DFT results

r2SCAN+rVV10 gives HCOOH on unpassivated, bare Cu(100) (molecular adsorption, coverage 0.99 nm⁻²) a net charge of the adsorbed species by Bader partitioning of -0.06 e and a work function shift upon adsorption of -0.61 eV.

ωB97M-V/C-PCM//B3LYP-D4 gives ring Si(OH)$_{2}$O(SiH$_{2}$O) (cluster model of strained SiO$_{2}$), Si-O bond of Si(OH)$_{2}$-O, hydrolysis in water assisted by NH$_{3}$ (3 additional explicit water molecules, 1 M etchant, associative mechanism) (remark: this method missed its lab check; the change with temperature is unreliable) a common logarithm of the transition-state theory (TST) rate per bond per second in 1 molar etchant at 80 °C of 7.8.

rev-vdW-DF2 gives the reaction Pt(MeCp)* → Pt(cyclo[C(CH2)CHCHCHCH])* + H* on Pt(111) (remark: the barrier may be too low, as DFT didn't follow the whole path) a length of the breaking C-H bond in the transition state of 1.84 angstrom, a TS imaginary mode frequency with a frozen slab (absolute value) of 110 cm-1, a total net Bader charge of the adsorbed species in the TS geometry of 0.43 e and a ZPE correction to the forward barrier of -0.15 eV.

HSE06//r2SCAN+rVV10 gives the removal of one surface atom as TiF4(g) on anatase TiO$_{2}$(001) following replacement of oxygen by fluorine on the bare surface, 10.9 O/nm² removed and 2 F added per O (1.28 nm^2 surface supercell) (remark: not checked against measurements; a rebuilt layer, which a real surface needn't reach; an upper bound; the starting surface has a lower form) a removal energy of the most easily removed site found, with surface species providing any ligands of 0.60 eV.

r2SCAN meta-GGA predicts that an In atom (bonded to 4 O; to 5 O without the defect; 2.02 Å from the defect) at an O vacancy (charge +2; the missing O was bonded to 2 In and 1 Ga; nearest metals Ga at 1.8 Å, In at 2.0 Å, In at 2.5 Å, In at 3.4 Å and Zn at 3.5 Å) in amorphous In-Ga-Zn-O (In:Ga:Zn = 3:1:1) (remark: not checked against measurements; a learned potential made the glass; includes a lasting rearrangement of the glass; without the cell's charged background, about 0.2 eV higher per unit of positive charge; with the core hole its sign may differ) has an initial-state indium 1s core-electron binding energy minus its mean value in the film without defects of 0.63 eV and an initial-state In 1s core-level binding energy shift relative to the same atom in the defect-free structure of 0.32 eV.

HISS predicts that a vanadium substitutional on Al in alpha-alumina (spin state with total moment 2 μB for defect charge 0 and 3 μB for defect charge -1) (remark: such values missed their lab check) has an E$_{rel}$ (q = 0, from the q = -1 geometry) of 1.23 eV, a S (q = 0, from the q = -1 geometry) of 13, an energy of the effective phonon mode at charge 0, 1D configuration coordinate for the 0/-1 transition of 85 meV, an E$_{rel}$ (q = -1, from the q = 0 geometry) of 1.23 eV, a S (q = -1, from the q = 0 geometry) of 14 and an energy of the effective phonon mode at charge -1, 1D configuration coordinate for the 0/-1 transition of 83 meV.

HSE06 hybrid DFT gives Ir$_\text{Ge}$ in germanium-I (ground-state configuration in each charge state) (remark: the spin is unsure) a relaxation volume of the defect with charge -1, electron chemical potential at the VBM of -3.7 Å³, a relaxation volume in charge state -1 with the Fermi level at the conduction band minimum of -11.8 Å³, a lowest (most negative or least positive) strain derivative of the formation energy among defect orientations, (001) biaxial tension, charge state -1, Fermi level at the valence band maximum of -50 meV/%, a max. slope of formation energy vs. (001) biaxial tensile strain across orientational variants of the defect, q = -1, E$_{F}$ = VBM of 58 meV/%, a strain sensitivity of the defect formation energy under [110] uniaxial tensile stress, signed minimum over orientations (q = -1, Fermi level at VBM) of -103 meV/% and a formation energy change per unit tensile strain under [110] uniaxial stress, highest value over orientations, q = -1, E$_{F}$ at the valence band maximum of 55 meV/%.

RPBE-D3//r2SCAN+rVV10 gives SiHCl3 adsorbed on a free monolayer of WS2 (coverage 0.72 per nm², intact) (remark: not checked against measurements) an E$_{slab}$+ads − E$_{slab}$ − E$_{ads}$,free of -0.42 eV.